| crystal | space group | case | method | maximum first-shell W–neighbour separation r_max [Å] | mean strain normal to the load axis [%] |
|---|---|---|---|---|---|
| tungsten titanium silicide (WTiSi2) | Imm2 | uniaxially strained by -1% along [001] | DFT (PBEsol) | 3.091 | 0.251 |